First-principles data

Calculations on Cd2Zn2Se2TeS (No. 143) with AM05 (remark: doubtful: it includes the strain energy of another functional's geometry) yield an energy relative to the ordered P3m1 structure of -19.02 meV per atom.

With r²SCAN+SOC, we obtain for HfWVC3 (No. 164) (P-3m1 configuration, 33% heteroatomic pairs) (remark: doubtful: it includes the strain energy of another functional's geometry) an energy relative to the ordered P3m1 structure of 5.628 meV per atom.

Calculations on W2SSe3 (No. 164) (P-3m1 configuration, 20% heteroatomic pairs) with SevenNet-l3i5+D3(BJ) (machine-learned potential) yield an energy relative to the ordered P3m1 structure of 0.630 meV per atom.

With GFN1-xTB (tight binding), we obtain for W2S3Se (No. 187) (P-6m2 configuration, 15% heteroatomic pairs) (remark: doubtful: it relaxed to a cell whose proportions differ from the given one's by over 8%) an energy relative to the ordered P3m1 structure of -6.550 meV per atom.

Calculations on Hf5S2Se8 (P-3m1) (P-3m1 order with 20% unlike pairs) with r²SCAN (remark: doubtful: it includes the strain energy of another functional's geometry) yield an energy relative to the ordered P3m1 structure of -0.005 meV per atom.

Calculations on Sn3S2Se4 (P-3m1) (P-3m1 order with 17% unlike pairs) with PBE+rVV10L (remark: doubtful: it includes the strain energy of another functional's geometry) yield an energy relative to the ordered P3m1 structure of -1.980 meV per atom.

With GGA-PBE, we obtain for Ga5Al3N8 (No. 8) (Cm configuration, 50% heteroatomic pairs) an energy relative to the ordered P3m1 structure of -1.693 meV per atom.

With optB88-vdW, we obtain for WSSe (No. 187) (remark: doubtful: it includes the strain energy of another functional's geometry) an energy relative to the ordered P3m1 structure of 2.275 meV per atom.

With PBE+D4, we obtain for GaInN2 (No. 31) (Pm configuration, 50% heteroatomic pairs) (remark: doubtful: it includes the strain energy of another functional's geometry) an energy relative to the ordered P3m1 structure of -29.03 meV per atom.

Calculations on In4Se3S (No. 164) (P-3m1 configuration, 17% heteroatomic pairs) with rev-vdW-DF2 yield an energy relative to the ordered P3m1 structure of 0.058 meV per atom.

Calculations on HfZrN2 (No. 187) with LAK (remark: doubtful: it includes the strain energy of another functional's geometry) yield an energy relative to the ordered P3m1 structure of 1.116 meV per atom.

With optB88-vdW, we obtain for YScInN3 (No. 164) (P-3m1 configuration, 33% heteroatomic pairs) (remark: doubtful: it includes the strain energy of another functional's geometry) an energy relative to the ordered P3m1 structure of 0.047 meV per atom.

With PET-OMat-S (machine-learned potential), we obtain for InAlN2 (Cm) (Cm order with 54% unlike pairs) an energy relative to the ordered P3m1 structure of -33.33 meV per atom.

With PBE+D3(BJ), we obtain for Mo2S3Se (No. 187) (P-6m2 configuration, 15% heteroatomic pairs) an energy relative to the ordered P3m1 structure of 2.307 meV per atom.

Calculations on Mo2SSe3 (P-6m2) with PBE+D3(BJ) yield an energy relative to the ordered P3m1 structure of 2.652 meV per atom.

With SevenNet-l3i5 (machine-learned potential), we obtain for ScAlN2 (No. 8) an energy relative to the ordered P3m1 structure of -26.08 meV per atom.